Calculated properties

At the HSEsol level, SnGeO4 in Cmmm shows a calculated band gap of 2.7 eV.

At the optB88-vdW level, ordered AlP0.25As0.75 in P-43m, no. 215 shows a calculated band gap of 1.6 eV.

According to HSE06@PBE, ordered RbMg0.5Zn0.5F3 in P4/mmm, no. 123 ((001) biaxial strain, ε = -0.75%) has a calculated band gap of 7.1 eV.

According to r2SCAN, BNbC2 in R3m, no. 160 (at the lattice parameters of BVC2) has a calculated band gap of 0.0 eV.

According to HSE06, a 2D sheet of LaTe3 (lanthanum tritelluride) has a calculated band gap of 0.0 eV.

At the PBEsol level, CdZnSn4O10 in Amm2 shows a calculated band gap of 0.7 eV.

At the PBE level, ordered Sn0.1Ge0.7Si0.2 in R3m, no. 160 ((0001) biaxial strain, ε = +1.5%) shows a calculated band gap of 0.0 eV.

At the r2SCAN level, WReO6 in P4/mmm (+1.5% biaxial strain in the (001) plane) shows a calculated band gap of 0.0 eV.